Computed values

| crystal | case | method | remark | bond dissociation energy (BDE) at 0 K [eV] |
|---|---|---|---|---|
| gas-phase dissociation GaH2(NHtBu) → GaH(NHtBu) + H | - | PBE0-D3(BJ)//ωB97X-D3(BJ) | not checked against measurements | 3.31 |
| gas-phase dissociation Ga(C5Me5)Me2 → GaMe2 + C5Me5 | - | B2GP-PLYP-D3(BJ)//ωB97X-D3(BJ) | not checked against measurements | 2.87 |
| gas-phase dissociation Te(tBu)F → TeF + tBu | - | B2GP-PLYP-D3(BJ)//ωB97X-D3(BJ) | not checked against measurements | 2.12 |
| gas-phase dissociation RuCpCl(CO)2 → RuCp(CO)2 + Cl | - | r2SCAN-D4//ωB97X-D3(BJ) | not checked against measurements | 3.31 |
| unimolecular decomposition of RuF(CO)(g) to Ru(CO)(g) and F(g) | - | PBE0-D3(BJ)//ωB97X-D3(BJ) | not checked against measurements | 4.26 |
| unimolecular decomposition of SiFI2(g) to SiFI(g) and I(g) | - | ωB97M-V//ωB97X-D3(BJ) | not checked against measurements | 1.20 |
| Fe + Cl dissociation channel of the isolated FeCl molecule | - | PBE0-D3(BJ)//ωB97X-D3(BJ) | not checked against measurements; a ground state's spin is unsure | 3.69 |
| the gas-phase dissociation CF3CH2CHF2 → CHF2CH2 + CF3 | parent molecule: 1,1,1,3,3-pentafluoropropane | B2GP-PLYP-D3(BJ)//ωB97X-D3(BJ) | not checked against measurements | 4.13 |
| unimolecular decomposition of GeH2F2(g) to GeH2F(g) and F(g) | - | B2GP-PLYP-D3(BJ)//ωB97X-D3(BJ) | not checked against measurements | 5.53 |
| unimolecular decomposition of CF3CF2CH3(g) to CH3CF2CF2(g) and F(g) | parent molecule: 1,1,1,2,2-pentafluoropropane | PBE0-D3(BJ)//ωB97X-D3(BJ) | not checked against measurements | 5.22 |
| gas-phase dissociation SiH2(OEt) → SiH(OEt) + H | - | CCSD(T)//ωB97X-D3(BJ) | not checked against measurements | 2.28 |
| the gas-phase dissociation SiCpF → SiCp + F | - | B2GP-PLYP-D3(BJ)//ωB97X-D3(BJ) | not checked against measurements | 6.29 |
| the gas-phase dissociation Si(NMe2)3(OMe) → Si(NMe2)2(OMe) + NMe2 | - | ωB97M-V//ωB97X-D3(BJ) | not checked against measurements | 4.38 |
| the gas-phase dissociation CF3CH=CHF → CF3CHCH + F | parent molecule: (E)-1,3,3,3-tetrafluoropropene | r2SCAN-D4//ωB97X-D3(BJ) | not checked against measurements | 5.21 |
| MoCl4(OH) → MoCl4 + OH (gas phase) | - | ωB97M-V//ωB97X-D3(BJ) | not checked against measurements | 2.39 |
| the gas-phase dissociation WCl2Br → WClBr + Cl | - | CCSD(T)//ωB97X-D3(BJ) | not checked against measurements; a ground state's spin is unsure | 4.37 |